r²SCAN predicts that wurtzite CdSe (P63mc) with Ga on 2.78% of the Cd sites (4.9×10²⁰ cm⁻³) (periodic array of neutral dopants, at the undoped r2SCAN+rVV10 lattice, no spin-orbit coupling) (remark: the same calculation in HSE06 missed its lab check) has a band-filling shift of the absorption edge for as many electrons in the rigid bands of the dopant-free host of 1.240 eV, a rigid-band conductivity effective mass of the pure host at the same free-electron density of 0.333 m₀ and an unscreened plasmon energy of the undoped host at matched electron density in the rigid-band approximation (RBA) of 1.42 eV.
TASK on r²SCAN geometries predicts that GaSb (F-43m) with a substitutional carbon concentration of 1.1×10²¹ cm⁻³ (6.25% of the antimony sublattice) (periodically arranged neutral impurities, cell dimensions from r2SCAN+rVV10 for the undoped crystal, no spin-orbit interaction) (remark: the same calculation in HSE06 missed its lab check) has an absorption-edge blueshift of 0.174 eV, a free-hole optical mass m_opt of 0.356 m₀ and a bare plasma energy of 2.06 eV.
HSE06 on r²SCAN geometries predicts that Zn-substituted Ge (Fd-3m, dopant site fraction 3.12%, dopant density 1.4×10²¹ cm⁻³) (non-SOC calculation, ordered array of neutral impurities, host at its undoped r2SCAN lattice constants, conduction band edge defined at L) (remark: this method missed its lab check; the Fermi level is uncertain) has an absorption-edge blueshift of 1.202 eV.
LAK on r²SCAN geometries gives As-doped CdTe (F-43m, 9.0×10²⁰ cm⁻³, 6.25% of Te sites substituted) (periodically arranged neutral impurities, cell dimensions from r2SCAN+rVV10 for the undoped crystal, no spin-orbit interaction) (remark: the same calculation in HSE06 missed its lab check) an absorption-edge blueshift of 0.250 eV, a free-hole optical mass m_opt of 0.640 m₀ and a bare plasma energy of 1.39 eV.
TASK on r²SCAN geometries gives GaSb (F-43m) with Se on 1.56% of the Sb sites (2.7×10²⁰ cm⁻³) (periodic array of neutral dopants, at the undoped r2SCAN+rVV10 lattice, no spin-orbit coupling) (remark: the same calculation in HSE06 missed its lab check) a band-filling shift of the absorption edge for as many electrons in the rigid bands of the dopant-free host of 0.464 eV, a rigid-band conductivity effective mass of the pure host at the same free-electron density of 0.160 m₀ and an unscreened plasmon energy of the undoped host at matched electron density in the rigid-band approximation (RBA) of 1.54 eV.
HSE06 on r²SCAN geometries predicts that cubic ZnS (F-43m) with Cl on 3.12% of the S sites (8.0×10²⁰ cm⁻³) (periodic array of neutral dopants, at the undoped r2SCAN lattice, no spin-orbit coupling) (remark: this method missed its lab check) has a band-filling shift of the absorption edge for as many electrons in the rigid bands of the dopant-free host of 1.133 eV, a rigid-band conductivity effective mass of the pure host at the same free-electron density of 0.428 m₀ and an unscreened plasmon energy of the undoped host at matched electron density in the rigid-band approximation (RBA) of 1.60 eV.
r²SCAN gives MgZnO2 (Pmc21) with Al on 12.5% of the Mg sites (2.6×10²¹ cm⁻³) (ordered alloy, periodic array of neutral dopants, at the undoped r2SCAN lattice, no spin-orbit coupling) (remark: the same calculation in HSE06 missed its lab check) a band-filling shift of the absorption edge for as many electrons in the rigid bands of the dopant-free host of 1.588 eV, a rigid-band conductivity effective mass of the pure host at the same free-electron density of 0.601 m₀ and an unscreened plasmon energy of the undoped host at matched electron density in the rigid-band approximation (RBA) of 2.46 eV.
LAK on r²SCAN geometries gives N-doped ZnSe (F-43m, 6.9×10²⁰ cm⁻³, 3.12% of Se sites substituted) (periodically doped with neutral impurities, r2SCAN cell parameters from before doping, excluding SOC) (remark: the same calculation in HSE06 missed its lab check) a band-filling shift of the absorption edge for as many holes in the rigid bands of the dopant-free host of 0.270 eV, an optical mass m_opt of the pristine host in the rigid-band approximation (RBA) at equivalent hole doping of 0.718 m₀ and an unscreened plasmon energy of the undoped host at matched hole density in the rigid-band approximation (RBA) of 1.15 eV.
TASK on r²SCAN geometries predicts that Zn2SnO4 (P4122) with 6.25% of the Zn sites occupied by Mo (1.5×10²¹ cm⁻³) (periodic neutral impurity centers, 6 O in the first coordination shell, pristine r2SCAN lattice vectors, non-SOC calculation) (remark: the same calculation in HSE06 missed its lab check) has a band-filling shift of the absorption edge for as many electrons in the rigid bands of the dopant-free host of 1.284 eV, a rigid-band conductivity effective mass of the pure host at the same free-electron density of 0.487 m₀ and an unscreened plasmon energy of the undoped host at matched electron density in the rigid-band approximation (RBA) of 2.09 eV.
TASK on r²SCAN geometries gives AlN:O (P63mc, [O] = 1.3×10²¹ cm⁻³, 2.78% of N sites) (periodically doped with neutral impurities, r2SCAN cell parameters from before doping, excluding SOC) (remark: the same calculation in HSE06 missed its lab check) a band-filling shift of the absorption edge for as many electrons in the rigid bands of the dopant-free host of 0.928 eV, a rigid-band conductivity effective mass of the pure host at the same free-electron density of 0.495 m₀ and an unscreened plasmon energy of the undoped host at matched electron density in the rigid-band approximation (RBA) of 1.93 eV.
TASK on r²SCAN geometries predicts that Ge-doped InSb (F-43m, 2.3×10²⁰ cm⁻³, 1.56% of Sb sites substituted) (periodically arranged neutral impurities, cell dimensions from r2SCAN+rVV10 for the undoped crystal, no spin-orbit interaction) (remark: the same calculation in HSE06 missed its lab check) has an absorption-edge blueshift of 0.250 eV, a free-hole optical mass m_opt of 0.356 m₀ and a bare plasma energy of 0.935 eV.